First-principles data

## wurtzite InN in P63mc
GFN1-xTB (tight binding) results
wavenumber of the lowest-lying optical phonon at the Brillouin zone centre (negative if imaginary): 67.94 cm⁻¹

## GaAlPSb in P3m1
PBE results
wavenumber of the lowest-lying optical phonon at the Brillouin zone centre (negative if imaginary): 64.49 cm⁻¹

## zinc-blende CdTe in F-43m, uniaxial strain ε = -1.6% along [001]
r2SCAN results
wavenumber of the lowest-lying optical phonon at the Brillouin zone centre (negative if imaginary): 135.7 cm⁻¹

## cubic ordered GeHf0.5Ti0.5O3 in Fm-3m
MACE-MPA-0 (machine-learned potential) results
wavenumber of the lowest-lying optical phonon at the Brillouin zone centre (negative if imaginary): -247.3 cm⁻¹

## cubic BaFI in F-43m
PBEsol results
wavenumber of the lowest-lying optical phonon at the Brillouin zone centre (negative if imaginary): -66.23 cm⁻¹

## ordered W0.5Mo0.5S2, atomically thin sheet, +1.5% in-plane biaxial strain
LDA results
wavenumber of the lowest-lying optical phonon at the Brillouin zone centre (negative if imaginary): 140.9 cm⁻¹

## Ba2CaSn3O9 in P-3m1
SevenNet-0 (machine-learned potential) results
wavenumber of the lowest-lying optical phonon at the Brillouin zone centre (negative if imaginary): -152.8 cm⁻¹

## hexagonal Zr5CuPb3 in P6_3/mcm, under 1 GPa
PBE results
wavenumber of the lowest-lying optical phonon at the Brillouin zone centre (negative if imaginary): 40.91 cm⁻¹

## anatase-type SnO2 in I41/amd, +1% uniaxial strain along [001]
LDA results
wavenumber of the lowest-lying optical phonon at the Brillouin zone centre (negative if imaginary): 148.1 cm⁻¹
mean high-frequency relative permittivity: 4.085
experiment: unstrained SnO2 (rutile, P42/mnm): electronic permittivity = 4

## SnGeSi2O8 in P2/m
rigid-ion Morse (force field) results
wavenumber of the lowest-lying optical phonon at the Brillouin zone centre (negative if imaginary): -89.32 cm⁻¹

## CoPtAl2 in Fm-3m
MACE-MPA-0 (machine-learned potential) results
wavenumber of the lowest-lying optical phonon at the Brillouin zone centre (negative if imaginary): 144.2 cm⁻¹

## orthorhombic Nb3TiO8 in C222
SevenNet-0 (machine-learned potential) results
remark: doubtful: it relaxed to a cell whose proportions differ from the given one's by over 8%
wavenumber of the lowest-lying optical phonon at the Brillouin zone centre (negative if imaginary): -105.7 cm⁻¹